First-principles data

* reaction Ni(dmap)2* → Ni(dmap)* + dmap* on Ni-terminated δ-Ni2Si(100) (axes b < a < c), dmap: 1-dimethylamino-2-propoxide: rev-vdW-DF2 (remark: DFT didn't follow the whole path) transition-state Ni–O bond length for the bond being broken 3.12 Å, ν_imag of the transition state (magnitude, slab frozen) 34 cm^-1, transition-state net Bader charge of the adsorbate -0.69 e, zero-point energy correction to the forward activation energy -0.07 eV
* reaction NiO(dmap)* → Ni(dmap)* + O* on Ni(111), dmap: 1-dimethylamino-2-propoxide: rev-vdW-DF2 transition-state Ni–O bond length for the bond being broken 2.39 Å, ν_imag of the transition state (magnitude, slab frozen) 75 cm^-1, transition-state net Bader charge of the adsorbate -0.77 e, zero-point energy correction to the forward activation energy -0.02 eV